Calculated properties

MnF<sub>4</sub> (manganese(IV) fluoride) (space group Pnma) by r2SCAN+U+rVV10 shifted to the HSE06 gap -> energy at which direct absorption first reaches 1 per micrometre 3.87 eV, theoretical absorption threshold measured from the band-gap energy 0.34 eV, energy at which direct absorption first reaches 10 per micrometre 5.40 eV, direct contribution to the absorption coefficient at 589 nm 0.00 per μm, ideal solar cell efficiency η (thickness L = 0.5 μm, direct absorption) 0.6 %
Er<sub>2</sub>H<sub>2</sub>IBr<sub>3</sub> (space group P3m1) by r2SCAN+rVV10 shifted to the HSE06 gap (remark: 4f levels left out) -> energy at which direct absorption first reaches 1 per micrometre 4.34 eV, theoretical absorption threshold measured from the band-gap energy 0.23 eV, energy at which direct absorption first reaches 10 per micrometre 4.50 eV, direct contribution to the absorption coefficient at 589 nm 0.00 per μm, ideal solar cell efficiency η (thickness L = 0.5 μm, direct absorption) 0.0 %
Ti<sub>7</sub>Zr<sub>5</sub>O<sub>24</sub> (space group P2) by r2SCAN shifted to the HSE06 gap -> energy at which direct absorption first reaches 1 per micrometre 4.71 eV, theoretical absorption threshold measured from the band-gap energy 0.19 eV, energy at which direct absorption first reaches 10 per micrometre 4.93 eV, direct contribution to the absorption coefficient at 589 nm 0.00 per μm, ideal solar cell efficiency η (thickness L = 0.5 μm, direct absorption) 0.0 %
CaV<sub>2</sub>P<sub>4</sub>O<sub>14</sub> (space group P-1) by r2SCAN+U shifted to the HSE06 gap -> energy at which direct absorption first reaches 1 per micrometre 3.19 eV, theoretical absorption threshold measured from the band-gap energy 0.05 eV, energy at which direct absorption first reaches 10 per micrometre 5.30 eV, direct contribution to the absorption coefficient at 589 nm 0.00 per μm, ideal solar cell efficiency η (thickness L = 0.5 μm, direct absorption) 2.0 %
C<sub>10</sub>H<sub>8</sub>N<sub>2</sub>O<sub>6</sub>V<sub>2</sub>Zn (space group P-1) by r2SCAN+rVV10 shifted to the HSE06 gap -> energy at which direct absorption first reaches 1 per micrometre 3.69 eV, theoretical absorption threshold measured from the band-gap energy 0.22 eV, energy at which direct absorption first reaches 10 per micrometre 3.99 eV, direct contribution to the absorption coefficient at 589 nm 0.00 per μm, ideal solar cell efficiency η (thickness L = 0.5 μm, direct absorption) 0.8 %
TiNiF<sub>6</sub> (space group R-3) by r2SCAN+U shifted to the HSE06 gap -> energy at which direct absorption first reaches 1 per micrometre 5.13 eV, theoretical absorption threshold measured from the band-gap energy 0.03 eV, energy at which direct absorption first reaches 10 per micrometre 5.23 eV, direct contribution to the absorption coefficient at 589 nm 0.00 per μm, ideal solar cell efficiency η (thickness L = 0.5 μm, direct absorption) 0.0 %
SrPuGeO5 (space group C2/c) by r2SCAN shifted to the HSE06 gap -> energy at which direct absorption first reaches 1 per micrometre 3.62 eV, theoretical absorption threshold measured from the band-gap energy 0.54 eV, energy at which direct absorption first reaches 10 per micrometre 3.66 eV, direct contribution to the absorption coefficient at 589 nm 0.00 per μm, ideal solar cell efficiency η (thickness L = 0.5 μm, direct absorption) 1.0 %
ThCs<sub>2</sub>Br<sub>4</sub>Cl<sub>2</sub> (space group C2/m) by r2SCAN+rVV10 shifted to the HSE06 gap -> energy at which direct absorption first reaches 1 per micrometre 5.59 eV, theoretical absorption threshold measured from the band-gap energy 0.21 eV, energy at which direct absorption first reaches 10 per micrometre 5.65 eV, direct contribution to the absorption coefficient at 589 nm 0.00 per μm, ideal solar cell efficiency η (thickness L = 0.5 μm, direct absorption) 0.0 %